DFT results

[r2SCAN] AlAuS₂ (P2/c), (010) slab, d_slab = 10.6 Å: electron affinity χ = 3.69 eV
[PBEsol] Y₂CaSe₄ (Imma), (110) slab, d_slab = 11.6 Å: electron affinity χ = 3.79 eV
[r2SCAN+rVV10] carborundum (SiC) (R3m), two-dimensional crystal, 1-layer-thick film: electron affinity χ = 2.34 eV [measured: SiC (phase not stated): electron affinity = 4 eV]
[HISS] Cs₂PoAt₆ (Fm-3m), (111) slab, d_slab = 13.8 Å: electron affinity χ = 4.16 eV
[HSEsol] SnZrSe₄ (P2/c), two-dimensional crystal, 2 layers thick (remark: doubtful: this k-mesh is coarse for a metal): electron affinity χ = 5.52 eV
[r2SCAN+rVV10] BiPb₂ScO₆ (P2₁/c), (010) slab, d_slab = 8.8 Å: electron affinity χ = 4.75 eV
[PBEsol] Rb₃HCl₂ (P-3m1), (10-10) slab, d_slab = 11.7 Å: electron affinity χ = 0.96 eV
[HSE06] Ga₅PAs₃Sb (R3m), (11-20) slab, d_slab = 4.0 Å: electron affinity χ = 3.45 eV
[PBEsol] SnPdS (P2₁3), (001) slab, d_slab = 9.2 Å: electron affinity χ = 4.64 eV
[r2SCAN] BeGeSb2 (I-42d), (110) surface, 10.3 Å film: electron affinity χ = 4.67 eV
[HISS] V₂BaF₆ (P-31m), (11-20) slab, d_slab = 5.5 Å (remark: not the ground state): electron affinity χ = 1.65 eV
[r2SCAN] ZnCd₄S₄Se (Imm2), (100) slab, d_slab = 8.1 Å: electron affinity χ = 4.09 eV
[r2SCAN] ZnCdO₂ (Pna2₁), (010) slab, d_slab = 6.9 Å: electron affinity χ = 4.75 eV
[HSE06] Si₃CSn₂ (Cm), (010) slab, d_slab = 3.8 Å: electron affinity χ = 3.91 eV
[PBEsol] Ba₄SSe₃ (R-3m), (11-20) slab, d_slab = 11.5 Å: electron affinity χ = 2.31 eV
[PBEsol] Si₂CGe (Fmm2), (110) slab, d_slab = 9.7 Å: electron affinity χ = 4.48 eV